Computed values

Formula & System & Theory & Remark & Infrared band strength per cell for out-of-plane polarisation [km/mol] \\
\hline
α-cristobalite SiO$_{2}$(101) surface with 4.9 single silanol groups per nm² & band of the torsion of OH bonded to Ta (the lower in wavenumber of 2 such; one mode per cell) at the reacting site before the step Ta-O-H* + HfCl4 → Ta-O-HfCl3* + HCl (earlier: TaCl5 binds at O-H and loses Cl as HCl, then H2O replaces the grafted group's Cl with OH, releasing HCl (four times)), 1.6 nm² cell & r2SCAN+rVV10 & not checked against measurements; less sure, as it couples to atoms that were held & 94 \\
amorphous InGaZnO$_{4}$ with 6.9 OH/nm² & band of the O-H stretch of OH bonded to Ga (mixed with the O-H stretch of OH bonded to In and Zr; one mode per cell) at the reacting site after the step O-ZrCl3* + H2O → O-ZrCl2(OH)* + HCl (earlier: ZrCl4 binds at O-H and loses Cl as HCl), 1.2 nm² cell & rev-vdW-DF2 & not checked against measurements; one small patch, and a learned potential made the glass; other bonds also changed, which the equation doesn't show; the product may have lower forms & 11 \\
β-Si$_{3}$N$_{4}$(0001) covered with NH$_{2}$ (6.0 nm⁻²) and NH (6.0 nm⁻²) & band of the Ru-C stretch of CH bonded to two C and Ru (mixed with the skeletal bend at CH bonded to two C and Ru; one mode per cell) at the reacting site after the step Ru(chd)(CO)3 → Ru(chd)(CO)2* + CO (chd = 1,3-cyclohexadiene), 1.5 nm² cell & r2SCAN+rVV10 & not checked against measurements; the product may have lower forms & 0.3 \\
p(2×2)-O on Ru(0001) at a quarter monolayer in hcp hollows & band of the bend of CH bonded to two C and Ru (mixed with the C-C stretch of CH bonded to two C and Ru; the 5th highest in wavenumber of 7 such; 2 modes per cell) at the reacting site after the step RuCp2 → Ru(C5H5)* + C5H5*, 1.0 nm² cell & DFT-PBEsol & not checked against measurements; the product may have lower forms & 0.1 \\
bare Mo(110) & band of the C-O stretch of O bonded to C and two Mo (the 3rd highest in wavenumber of 3 such; one mode per cell) at the reacting site after the step Ru(dmbd)(CO)3 → Ru(dmbd)(CO)2* + CO* (dmbd = 2,3-dimethylbutadiene), 1.1 nm² cell & r2SCAN+rVV10 & not checked against measurements; the product may have lower forms & 3.6 \\
OH-terminated monoclinic HfO$_{2}$(001) (7.6 bridging OH nm⁻²) & band of the O-H stretch of OH bonded to two Hf (one mode per cell) at the reacting site before the step O-H* + (O)2HfCl2* → (O)3HfCl* + HCl (earlier: HfCl4 binds at O-H and loses Cl as HCl, then the grafted group loses Cl as HCl to another O-H; one surface proton had also moved), 1.1 nm² cell & DFT-PBEsol & not checked against measurements & 6.5 \\
(10-10) surface of AlN with one NH$_{2}$ group bonded to each outermost aluminum and one hydrogen atom to each outermost nitrogen & band of the scissor of NH2 bonded to Al (mixed with the scissor of NH2 bonded to Hf; 4 modes per cell) at the reacting site before the step N-H* + N-Hf(NH2)3* → (N)2Hf(NH2)2* + NH3 (earlier: HfCl4 binds at N-H and loses Cl as HCl, then NH3 replaces the grafted group's Cl with NH2, releasing HCl (three times)), 0.9 nm² cell & DFT-PBEsol & not checked against measurements; another conformer than in r2SCAN+rVV10 & 45 \\
otherwise clean Si(001)-2×1, with its top layer of Ge & band of the symmetric Ge-Si stretch of SiH2 bonded to two Ge (one mode per cell) at the reacting site before the step SiH2* → SiH* + H* (bridging neighbouring atoms of two dimers in one row (Ge and Ge)), 2.4 nm² cell & rev-vdW-DF2 & not checked against measurements; less sure, as it couples to atoms that were held & 0.1 \\
OH/H-terminated Ge(100)-(2×1) (one of each per dimer, all OH on the same side of the dimer row) & band of the C-C stretch of CH3 bonded to C (mixed with the N-C stretch of CH3 bonded to N; the highest in wavenumber of 3 such; one mode per cell) at the reacting site after the step O-H* + Hf(NEtMe)4 → O-Hf(NEtMe)3* + HNEtMe, 1.3 nm² cell & r2SCAN+rVV10 & not checked against measurements; the product may have lower forms & 1.7 \\